First-principles data

- Pt2Cu5Ni in I4/mmm: PET-OMAD-S (machine-learned potential) (remark: without LO-TO splitting) highest zone-center phonon 255 cm⁻¹
- Ir2NiGa in P4/mmm: OFR2 volume 13 Å³ per atom
- Hg₄OTe₃ in P3m1, No. 156: LDA density of states within about 0.2 eV of the Fermi level 0.154 states/eV per atom
- B₄PAsSb₂ in R3m, No. 160: LDA formation energy 0.2 eV per atom
- BaSnHgO₂Cl₂ in Cm, No. 8: MACE-MPA-0 (machine-learned potential) lowest optical phonon at the zone centre (negative if imaginary) 48.59 cm⁻¹
- Ag₂ZnSiTe₄ in I4̄, No. 82: LDA volume 28 Å³ per atom
- Ga₂FeAsS₃ in Cm, No. 8: HSE06 (remark: not the ground state) magnetic moment 0.7 μB per atom
- BaAsSi in P6̄m2, No. 187: PET-OMat-S (machine-learned potential) formation energy -0.5 eV per atom
- PdNiP in P6̄2m, No. 189: MACE-MPA-0 (machine-learned potential) (remark: without LO-TO splitting) highest zone-center phonon 329 cm⁻¹
- Ga4AlP4Sb in Imm2, -3% biaxial strain in the (001) plane: MACE-MPA-0 (machine-learned potential) volume 22 Å³ per atom
- TiF in R3̄m, No. 166, +1% biaxial strain in the (0001) plane: r²SCAN+D3(BJ) calculated band gap 0.0 eV
- Cs₂MgZnAg₂Se₄ in C222, No. 21: LAK (remark: doubtful: it includes the strain energy of another functional's geometry) energy of mixing from CsMgAgSe2 and CsZnAgSe2 in the Cmme structure -1.328 meV/atom
- Cd₃WN₄ in I4̄2m, No. 121: PBEsol (remark: without LO-TO splitting) highest zone-center phonon 874 cm⁻¹
- SrGe2 in I41/amd: LDA calculated band gap 0.0 eV
- Ti3Mo2Si3C8 in P3m1: PET-OMAD-S (machine-learned potential) shear modulus (Hill average) 65.65 GPa, Young's modulus (Hill average) 176.5 GPa, elastic constant C11 300.1 GPa, elastic constant C12 124.2 GPa, elastic constant C13 122.8 GPa, elastic constant C33 366.9 GPa
- CsPbBiI6 in P312: PBEsol bulk modulus 7 GPa
- Cd₄Zn₂SeS₃Te₂ in C2, No. 5: PBEsol volume 26 Å³ per atom
- AlHBr in C2/m, No. 12, on the lattice of InHBr: PBEsol lowest optical phonon at the zone centre (negative if imaginary) -98.91 cm⁻¹, mean electronic relative permittivity 5.093, long-wavelength refractive index (mean over directions) 2.257
- zinc-blende GaN in F4̄3m, No. 216, +1% biaxial strain in the (110) plane: r2SCAN lowest optical phonon at the zone centre (negative if imaginary) 530.8 cm⁻¹, mean lattice thermal conductivity at 300 K 190.4 W/(m K), mean lattice thermal conductivity at 300 K with a single isotope of each element 269.3 W/(m K); vs experiment: unstrained GaN (wurtzite, P63mc): thermal conductivity 2.25 W/(cm K) (300 K)
- MgZn₂Se₃ in P31m, No. 157, on the lattice of MgZn2S3: GW (G0W0 from r²SCAN) calculated smallest direct gap 3.738 eV
- LaGeN₂F in Cmcm, No. 63, -0.8% uniaxial strain along [100]: DD-RSH-CAM calculated band gap 3.4 eV
- SnGe₃Si₆ in R3m, No. 160, +2.4% biaxial strain in the (0001) plane: HSE06 calculated smallest direct gap 0.612 eV, energy relative to the unstrained cell 14.87 meV/atom, mean in-plane stress, positive in tension 4.287 GPa
- Y2SiSe in P4/mmm: HSE06 formation energy -1.5 eV per atom
- TaNb2TiN4 in P3m1: PET-MAD-S 1.6 (machine-learned potential) shear modulus (Hill average) 217.3 GPa, Young's modulus (Hill average) 508.3 GPa, elastic constant C11 527.9 GPa, elastic constant C12 114.3 GPa, elastic constant C13 85.37 GPa, elastic constant C33 690.8 GPa
- CaSnTe2 in P4/mmm, -1.5% biaxial strain in the (001) plane: PBEsol energy relative to the unstrained cell 5.877 meV/atom, mean in-plane stress, positive in tension -2.014 GPa
- BaTl₂S₂Se₂ in Cccm, No. 66: PBEsol hole mass (harmonic mean over directions) 0.607 m_e, shear modulus (Hill average) 14.66 GPa, Young's modulus (Hill average) 37.73 GPa, Poisson's ratio (Hill average) 0.287, longitudinal speed of sound in a polycrystal 2.826 km/s
- Sr₂SbBr in P4/mmm, No. 123: AM05 formation energy -1.5 eV per atom
- Y2ZnNi3 in R-3m: TM density of states within about 0.2 eV of the Fermi level 0.687 states/eV per atom
- Ga₅N₂AsSb₂ in R3m, No. 160: PBEsol elastic constant C33 148.4 GPa, elastic constant C44 26.41 GPa, Poisson's ratio (Hill average) 0.370, longitudinal speed of sound in a polycrystal 4.073 km/s, transverse speed of sound in a polycrystal 1.851 km/s, elastic Debye temperature 229.0 K
- Sb₄S₄I₃Cl in Cm, No. 8: rVV10 (remark: without LO-TO splitting) highest zone-center phonon 252 cm⁻¹
- Sc₂ZrN₂ in Immm, No. 71: HISS density of states within about 0.2 eV of the Fermi level 0.385 states/eV per atom
- Ti3S2Se2Te2 in P3m1: rev-vdW-DF2 density of states within about 0.2 eV of the Fermi level 0.396 states/eV per atom